Computed values

Ti2Rh3 in I4/mmm
functional: r²SCAN+rVV10
calculated band gap: 0.00 eV

CsAlSe2 in Ama2, (110) surface, 8.3 Å film
functional: N12-SX
calculated band gap: 3.31 eV